Simulation summary

Calculations on a sheet of Hf4S4Te3Se with DFT (PBEsol) (remark: doubtful: the cell and its end members may not have kept one structure) yield an energy of mixing from HfSSe and HfSTe as such sheets of 1.329 meV/atom.